DFT results

ruthenium metal (Ru) in P6_3/mmc, No. 194, In solute atom at the (0001) surface, unreconstructed vicinal (01-19) surface, close-packed A-type step (square microfacet), alternating A and B steps, average terrace width 10.5 Å, one In per 8.1 Å of step length, In adatom at an hcp hollow site on the terrace by PBEsol (remark: converged only to about 0.04 eV) => change in the work function from the clean surface's -0.17 eV
copper (Cu) in Fm-3m, No. 225, S atom adsorption on the (111) surface, S adsorbed in the fcc site at the terrace center, coordinated to 3 terrace Cu atoms, on unreconstructed stepped (557) with 12.4 Å terraces and close-packed, square-microfacet A steps, one S every 7.6 Å along the step direction by PBEsol (remark: converged only to about 0.04 eV) => change in the work function from the clean surface's 0.19 eV